Simulation summary

LiMgP [P4/nmm] by PBEsol => volume 15.7 Å³ per atom
Eu2Co3Ga10 [P4/mbm] by PBE+U => lattice constant a 8.713 Å, lattice constant c 6.754 Å
Zn3CoBr8, 2D sheet by LDA => largest spin moment on one atom 2.417 μB
HfSnSe4 [Pmn21], at 20 GPa by LDA => density of states within about 0.4 eV of the Fermi level 0.223 states/eV per atom
TiTaNbN3 [C2/m] by PBEsol (remark: doubtful: it includes the strain energy of another functional's geometry) => energy relative to the Imm2 order 0.720 meV/atom
InGaAlP3 [P3m1], under biaxial strain of -2% in the (0001) plane by PBEsol => volume 21.3 Å³ per atom
SnSiGe2 [R3m] by PBEsol => lattice constant a 4.121 Å, lattice constant c 20.27 Å, density 4.882 g/cm³, mean distance to the nearest neighbour 2.464 Å
GeSn3 [P2/m] by optB88-vdW (remark: doubtful) => density of states within about 0.2 eV of the Fermi level 0.112 states/eV per atom
PbCrO3 [Pm-3m] by PBE (remark: not the ground state) => volume 11.7 Å³ per atom
Fe5Co2Pd2Ni [Amm2], ε_[100] = +2%, uniaxial by PBEsol => density of states within about 0.2 eV of the Fermi level 0.874 states/eV per atom, spin polarisation near the Fermi level -65.91 %, largest spin moment on one atom 2.802 μB, energy relative to the unstrained cell 2.434 meV/atom, uniaxial stress, positive in tension 2.868 GPa
NiZnSn2 [P-3m1], under biaxial strain of -3% in the (0001) plane by PBE => lowest optical phonon at the zone centre (negative if imaginary) 124.9 cm⁻¹
AuPdIn [P6_3/mmc] by SevenNet-0 (machine-learned potential) => formation energy -0.36 eV per atom